Formula  Space group  Functional  Average of the 11 shortest interatomic distances from the Rh site [Å]
TiRh2Al5  Cm  r2SCAN  2.722
Mg2RhAu3Zn10  Cm  r2SCAN  2.693